Computed values

[ωB97X-D3(BJ)] gas-phase addition reaction of VOCl₃ with SiH₄ giving VH(SiH₃O)Cl₃: Hirshfeld charge on V in the product = 0.40 e, Hirshfeld charge on Si in the product = 0.43 e
[ωB97X-D3(BJ)] gas-phase addition reaction of VOCl₃ with HCl giving V(OH)Cl₄: Hirshfeld charge on V in the product = 0.40 e